Calculated properties

compound  space group  system  theory  remark  result  measured
rhombohedral MgSnS<sub>3</sub>  No. 148  -  r²SCAN+D3(BJ)  -  m<sub>h</sub>* (harmonic average over directions) 0.814 m_e  -
rock-salt AlN  -  -2.4% (001) biaxial strain  r²SCAN+D3(BJ)-ATM  -  static ε<sub>r</sub> 17.5  unstrained AlN (P63mc): static permittivity = 9
orthorhombic Ag<sub>2</sub>AsS<sub>3</sub>  No. 44  -4.5% (100) biaxial strain  TM  doubtful: it relaxed to a cell whose proportions differ from the given one's by over 8%  calculated band gap 0.00 eV  -
monoclinic ordered MoSSe<sub>0.5</sub>Te<sub>0.5</sub>  No. 8  +1% (100) biaxial strain  rVV10  -  calculated E<sub>g</sub>^dir 1.056 eV  -
trigonal ScCu<sub>2</sub>GaO<sub>4</sub>  No. 164  -  DFT-PBEsol  doubtful  m<sub>h</sub>* (harmonic average over directions) 1.372 m_e  -
cubic Fr<sub>2</sub>TlGaCl<sub>6</sub>  No. 225  -  DFT-r2SCAN  -  ρ 4.824 g cm⁻³; avg. NN distance r<sub>NN</sub> 2.745 Å; unit-cell parameter a 10.87 Å; Ga-site bond length averaged over the 6 nearest neighbours 2.384 Å  -
Mn2OSe  I-42d  on the lattice of Cd2OSe  DFT-PBEsol  -  lowest Γ-point phonon frequency excluding acoustic modes (imaginary reported as negative) 84.18 1/cm  -
tetragonal Zr<sub>2</sub>Sn  No. 140  -  DFT (LDA)  without LO-TO splitting  highest Γ-point phonon frequency 259 1/cm  -
tetragonal Y<sub>3</sub>PdCd<sub>2</sub>  No. 123  -  DFT-PBEsol  -  E<sub>form</sub> -0.53 eV/atom  -
tetragonal MgZrN<sub>2</sub>  No. 141  -1% (001) biaxial strain  AM05  -  energy relative to the unstrained structure 3.388 meV per atom; mean in-plane stress σ<sub>∥</sub> (positive = tensile) -4.709 GPa  -
monoclinic NaLa<sub>2</sub>TaO<sub>6</sub>  No. 14  [010], [100] shear strain component = +0.75%  r²SCAN+SOC  -  energy relative to the unstrained structure 0.137 meV per atom; τ<sub>shear</sub> 0.422 GPa  -
BaFeAsO6  P312  -  r²SCAN+rVV10  not the ground state  cell volume per atom 13.3 Å3/atom  -